DFT results

Compound  Space group  Case  Functional  Result
GeSSe  No. 164  -  PBE+D3(BJ)  elastic constant C33 33.48 GPa; elastic constant C44 10.39 GPa; Poisson's ratio (Voigt–Reuss–Hill average) 0.275
potassium lanthanum manganese oxide (KLaMn2O6)  No. 123  magnetic ordering: ferromagnetic  GGA-PBE  magnetization M 0.60 μB per atom